{"formula": "Bi1 O8 Ta1 Y2", "sg": "I-4m2, No. 119", "xc": "HSE06+BSE", "exciton binding energy (lowest direct state) [eV]": 1.291, "energy of the first bright exciton [eV]": 2.526}
{"formula": "Br1 Cl2 Cs1", "sg": "P6_3/mmc, No. 194", "xc": "HSE06+BSE", "exciton binding energy (lowest direct state) [eV]": 3.159}